First-principles data

| Crystal | System | Functional | Remark | Segregation energy at the most stable site, relative to the most stable site in bulk Mo (negative = bound) [eV] |
|---|---|---|---|---|
| Mg solute at the bcc Mo Σ7 (321)[-111] STGB | segregant areal density 1.08 nm^-2 | RPBE | the same calculation in r2SCAN missed its lab check | -0.51 |